Q: What does EAM (force field) give for monoclinic Ag₂Cu₃ (C2/m)?
A: The K_0 is 111 GPa.

Task: estimate the PBEsol result for cubic NaAg₃ZrSe₄ (P4̄3m).
Answer: K_0 36 GPa

Task: estimate the PBEsol result for orthorhombic LaLuIr₄B₄N₂ (Cmmm).
Answer: K_0 251 GPa

Task: estimate the r2SCAN result for triclinic Na₂HgGeTeSSe₂ (P1).
Answer: K_0 26 GPa